First-principles data

Calculations on Cu₂MoS₄ (copper molybdenum sulfide) (No. 111) with HSE06+SOC yield a S (undoped, τ ∝ 1/DOS, 900 K) of 187 μV/K.
Calculations on PbPdO2 (Imma) with r2SCAN+SOC (remark: The undoped crystal's own electrons and holes change the coefficient by 10 μV/K or more up to 10¹⁹ per cm³ at 300 K, up to 10²⁰ at 600 K and up to 10²⁰ at 900 K, and the second set's often at heavier doping and lower temperature too. Those values hang on the overlap, and on giving electrons and holes the same relaxation time. r2SCAN can close a real gap. HSE06 gives these bands a gap of 0.94 eV) yield a S (undoped, τ ∝ 1/DOS, 300 K) of 90 μV/K, a S (undoped, τ ∝ 1/DOS, 600 K) of 90 μV/K and a S (undoped, τ ∝ 1/DOS, 900 K) of 84 μV/K.
With HSE06+SOC, we obtain for zinc-blende GaAs (F-43m) a S (undoped, τ ∝ 1/DOS, 900 K) of -690 μV/K.
Calculations on Ag₂IF·H₂O (No. 4) with r2SCAN+SOC yield a S (undoped, τ ∝ 1/DOS, 900 K) of -816 μV/K.
With r2SCAN+SOC, we obtain for Ag₃PS₄ (No. 218) (remark: The undoped crystal's own electrons and holes change the coefficient by 10 μV/K or more up to 10¹⁸ per cm³ at 900 K, and the second set's often at heavier doping and lower temperature too. Those values hang on the gap, and on giving electrons and holes the same relaxation time. r2SCAN usually makes a gap too narrow. HSE06 gives these bands a gap of 1.86 eV) a S (undoped, τ ∝ 1/DOS, 900 K) of -654 μV/K.
Calculations on the Er-Cu-Pb compound ErCuPb (No. 186) with HSE06 yield a S (undoped, τ ∝ 1/DOS, 300 K) of 5 μV/K, a S (undoped, τ ∝ 1/DOS, 600 K) of 13 μV/K and a S (undoped, τ ∝ 1/DOS, 900 K) of 18 μV/K.
Calculations on GaAlP2 (R3m) with r2SCAN+SOC yield a S (undoped, τ ∝ 1/DOS, 900 K) of -447 μV/K.
With HSE06+SOC, we obtain for LiP₅ (lithium phosphide) (No. 33) a S (undoped, τ ∝ 1/DOS, 900 K) of -557 μV/K.
Calculations on AgZn₂AlTe₄ (silver zinc aluminum telluride) (No. 121) with r2SCAN+SOC yield a S (undoped, τ ∝ 1/DOS, 900 K) of -788 μV/K.
With HSE06+SOC, we obtain for CdAg₂SiSe₂S₂ (No. 42) a S (undoped, τ ∝ 1/DOS, 900 K) of -852 μV/K.
With HSE06+SOC, we obtain for AgHg₂GaS₄ (silver mercury gallium sulfide) (No. 121) a S (undoped, τ ∝ 1/DOS, 900 K) of -627 μV/K.
Calculations on Ba2BiO4 (P1) with HSE06+SOC yield a S (undoped, τ ∝ 1/DOS, 300 K) of -290 μV/K, a S (undoped, τ ∝ 1/DOS, 600 K) of -130 μV/K and a S (undoped, τ ∝ 1/DOS, 900 K) of -93 μV/K.
With r2SCAN+SOC, we obtain for Mg2HfZrN4 (P2/m) a S (undoped, τ ∝ 1/DOS, 900 K) of -737 μV/K.
With r2SCAN+SOC, we obtain for CaPtP (calcium platinum phosphide) (No. 26) (remark: The undoped crystal's own electrons and holes change the coefficient by 10 μV/K or more up to 10²⁰ per cm³ at 300 K, up to 10²⁰ at 600 K and up to 10²¹ at 900 K, and the second set's often at heavier doping and lower temperature too. Those values, of which some even have their sign reversed, hang on the overlap, and on giving electrons and holes the same relaxation time. r2SCAN can close a real gap. HSE06 gives these bands no gap) a S (undoped, τ ∝ 1/DOS, 300 K) of 17 μV/K, a S (undoped, τ ∝ 1/DOS, 600 K) of 19 μV/K and a S (undoped, τ ∝ 1/DOS, 900 K) of 16 μV/K.
With HSE06+SOC, we obtain for Sn₂Zn₂SbP₃ (No. 5) a S (undoped, τ ∝ 1/DOS, 600 K) of -776 μV/K and a S (undoped, τ ∝ 1/DOS, 900 K) of -508 μV/K.
Calculations on WGe₂ (tungsten germanide) (No. 62) with r2SCAN+SOC (remark: The undoped crystal's own electrons and holes change the coefficient by 10 μV/K or more up to 10²¹ per cm³ at 300 K, up to 10²¹ at 600 K and up to 10²¹ at 900 K, and the second set's often at heavier doping and lower temperature too. Those values hang on the overlap, and on giving electrons and holes the same relaxation time. HSE06 gives these bands no gap) yield a S (undoped, τ ∝ 1/DOS, 300 K) of -12 μV/K, a S (undoped, τ ∝ 1/DOS, 600 K) of -15 μV/K and a S (undoped, τ ∝ 1/DOS, 900 K) of -24 μV/K.
With HSE06+SOC, we obtain for In₂GeTe (No. 122) a S (undoped, τ ∝ 1/DOS, 300 K) of -599 μV/K, a S (undoped, τ ∝ 1/DOS, 600 K) of -280 μV/K and a S (undoped, τ ∝ 1/DOS, 900 K) of -178 μV/K.
With r2SCAN+SOC, we obtain for BiAs2S4 (P1) (remark: The undoped crystal's own electrons and holes change the coefficient by 10 μV/K or more up to 10¹⁸ per cm³ at 900 K, and the second set's often at heavier doping and lower temperature too. Those values hang on the gap, and on giving electrons and holes the same relaxation time. r2SCAN usually makes a gap too narrow. HSE06 gives these bands a gap of 1.36 eV) a S (undoped, τ ∝ 1/DOS, 600 K) of -357 μV/K and a S (undoped, τ ∝ 1/DOS, 900 K) of -304 μV/K.
Calculations on orthorhombic Sr₂Si with r2SCAN+SOC (remark: The undoped crystal's own electrons and holes change the coefficient by 10 μV/K or more up to 10¹⁸ per cm³ at 600 K and up to 10¹⁹ at 900 K, and the second set's often at heavier doping and lower temperature too. Those values, of which some even have their sign reversed, hang on the gap, and on giving electrons and holes the same relaxation time. r2SCAN usually makes a gap too narrow. HSE06 gives these bands a gap of 0.83 eV) yield a S (undoped, τ ∝ 1/DOS, 600 K) of -522 μV/K and a S (undoped, τ ∝ 1/DOS, 900 K) of -351 μV/K.
Calculations on Be2GeSiAs4 (I-4) with r2SCAN+SOC (remark: The undoped crystal's own electrons and holes change the coefficient by 10 μV/K or more up to 10¹⁸ per cm³ at 900 K, and the second set's often at heavier doping and lower temperature too. Those values hang on the gap, and on giving electrons and holes the same relaxation time. r2SCAN usually makes a gap too narrow. HSE06 gives these bands a gap of 1.15 eV) yield a S (undoped, τ ∝ 1/DOS, 600 K) of -350 μV/K and a S (undoped, τ ∝ 1/DOS, 900 K) of -242 μV/K.
Calculations on Mo₃WSe₄S₄ (No. 156) with HSE06+SOC yield a S (undoped, τ ∝ 1/DOS, 600 K) of -461 μV/K and a S (undoped, τ ∝ 1/DOS, 900 K) of -372 μV/K.
With HSE06+SOC, we obtain for Au3NbTe2Se2 (Cmm2) a S (undoped, τ ∝ 1/DOS, 900 K) of 799 μV/K.
With r2SCAN+SOC, we obtain for ScPt2Si (Cmcm) (remark: The undoped crystal's own electrons and holes change the coefficient by 10 μV/K or more up to 10²¹ per cm³ at 300 K, up to 10²¹ at 600 K and up to 10²¹ at 900 K, and the second set's often at heavier doping and lower temperature too. Those values hang on the overlap, and on giving electrons and holes the same relaxation time) a S (undoped, τ ∝ 1/DOS, 300 K) of 6 μV/K, a S (undoped, τ ∝ 1/DOS, 600 K) of 14 μV/K and a S (undoped, τ ∝ 1/DOS, 900 K) of 16 μV/K.
Calculations on Ta2CrB2 (P4/mbm) with r2SCAN+SOC (remark: The undoped crystal's own electrons and holes change the coefficient by 10 μV/K or more up to 10²¹ per cm³ at 300 K, up to 10²¹ at 600 K and up to 10²¹ at 900 K, and the second set's often at heavier doping and lower temperature too. Those values hang on the overlap, and on giving electrons and holes the same relaxation time. r2SCAN can close a real gap) yield a S (undoped, τ ∝ 1/DOS, 300 K) of -30 μV/K, a S (undoped, τ ∝ 1/DOS, 600 K) of -46 μV/K and a S (undoped, τ ∝ 1/DOS, 900 K) of -41 μV/K.